Simulation summary

tetragonal Sr4P2O (001) contacted by bcc V (110), coincidence cell 2 | r²SCAN+rVV10 with HSE06 band edges (remark: this method failed a lab check: a barrier's change between two metals on one substrate) | electron barrier height -0.127 eV | hole barrier height 2.03 eV
cubic RbH (100) contacted by cubic NiMnSb (100) | r²SCAN+rVV10 with HSE06 band edges (remark: this method failed a lab check: a barrier's change between two metals on one substrate) | electron barrier height 1.26 eV | hole barrier height 2.64 eV